At the PBEsol on HSE06 geometries level, the vacancy–Mn complex (V_Ga–Mn_Ga) in wurtzite GaN (charge +2, spin 5/2, about Cs symmetry, nucleus: Ga with 4 N at 1.93 to 1.94 Å, 4.53 Å from the atom with the most spin, mean of 2 alike) (remark: a state with opposed spins is lower; the ground state is unsure; not a gapped ground state in this method) shows a ⁶⁹Ga quadrupolar coupling constant C_Q of 8.33 MHz and a Voronoi spin population of the atom of 0.000 electrons.